DFT results

HISS run on N_O defect in a-In-Ga-Zn-O with a cation ratio of In:Ga:Zn = 3:1:2, where the host O had bonds of 1.80 Å to Ga and 2.07 and 2.24 Å to In, Fermi level at the bottom of the conduction band, with respect to 1/2 N2 and 1/2 O2 (remark: a learned potential made the glass; not checked against measurements, and a related check on crystals missed; one site in one model) finished: formation energy (charge +1) = 5.30 eV, formation energy (charge -1) = 3.98 eV
DD-PBE0 run on oxygen interstitial defect in amorphous In-Ga-Zn oxide of metal composition In:Ga:Zn = 2:3:1, site relaxing to a peroxide at q = 0, d(O–In) = 2.16, 2.26 Å on the first O and 2.16, 2.24 Å on the second, E_F = E_CBM, μ_O = ½E(O2) (remark: a learned potential made the glass; not checked against measurements, and a related check on crystals missed; a single hole may be bound too weakly; one site in one model) finished: formation energy (charge -1) = -0.61 eV
r²SCAN run on O interstitial in amorphous In-Ga-O (In:Ga = 3:1), at a site where it rests at charge 0 as a peroxide ion, with O bonded to In at 2.16 Å, In at 2.25 Å, In at 2.45 Å, and O bonded to Ga at 2.01 Å, In at 2.10 Å, Fermi level at the conduction band minimum, against ½O2 (remark: a learned potential made the glass; not checked against measurements, and a related check on crystals missed; a single hole may be bound too weakly; one site in one model; a lower form of another sort isn't counted) finished: formation energy (charge -1) = 0.61 eV
optB88-vdW//rev-vdW-DF2 run on Ru(Me-amd)(CO)2 adsorbed on Ru(10-11), Me-amd: N,N'-dimethylacetamidinate (remark: the same calculation in rev-vdW-DF2 missed its lab check) finished: formation energy (against Ru(s), CH4(g), NH3(g), H2O(g) and H2(g)) = 4.36 eV
optB88-vdW//rev-vdW-DF2 run on Al(CH3CH(CH2)CH3)2Cp adsorbed on Al-terminated Al3Ti(110) (remark: the same calculation in rev-vdW-DF2 missed its lab check) finished: formation energy (against Al(CH3CH(CH2)CH3)2Cp(g)) = -1.00 eV, formation energy (against Al(s), CH4(g) and H2(g)) = 9.66 eV
r2SCAN+rVV10//rev-vdW-DF2 run on CH2CC adsorbed on N-terminated ε-TaN(10-11) (remark: the same calculation in rev-vdW-DF2 missed its lab check) finished: formation energy (against CH4(g) and H2(g)) = 2.75 eV
optB88-vdW//rev-vdW-DF2 run on CH3CC adsorbed on Al/Rh-terminated RhAl(110) (remark: the same calculation in rev-vdW-DF2 missed its lab check) finished: formation energy (against CH4(g) and H2(g)) = 3.47 eV
rev-vdW-DF2 run on CHNH2/W(110) adsorption system (remark: this method missed its lab check) finished: formation energy (against CH4(g), NH3(g) and H2(g)) = 0.07 eV
r²SCAN run on vacant O site near the boundary between non-crystalline Al2O3 and non-crystalline SiO2, 4.1 Å into the amorphous Al2O3 from interface 2, site bonded to 3 Al, E_F at the VBM of amorphous Al2O3, vs. O2 molecules (remark: one site in one model; not checked against measurements) finished: formation energy (charge 0) = 6.55 eV
r2SCAN+rVV10//rev-vdW-DF2 run on atomic H adsorbed on Al/Ni-terminated NiAl(110) precovered with 2.4 (Cp) per nm², 1.64 nm² cell (remark: the same calculation in rev-vdW-DF2 missed its lab check on clean surfaces; the search may have missed a lower arrangement of the layer) finished: formation energy (against H2(g)) = -0.43 eV
rev-vdW-DF2 run on Al(CH3)2ClI on Al-terminated γ-TiAl(110) (remark: this method missed its lab check) finished: formation energy (against Al(s), CH4(g), HCl(g), HI(g) and H2(g)) = -2.43 eV
rev-vdW-DF2 run on SiOC(CH3)(CHC(CH3)(O)) on Rh(211) (remark: this method missed its lab check) finished: formation energy (against CH4(g), H2O(g), SiH4(g) and H2(g)) = 0.82 eV